{"formula": "samarium nitride (SmN)", "sg": "Fm-3m", "xc": "r2SCAN meta-GGA", "5d orbital population per Sm atom (occupied states)": 1.5, "DOS-weighted average of E − E_VBM over occupied Sm 5d states [eV]": -1.83, "2p orbital population per N atom (occupied states)": 4.1, "DOS-weighted average of E − E_VBM over occupied N 2p states [eV]": -1.63}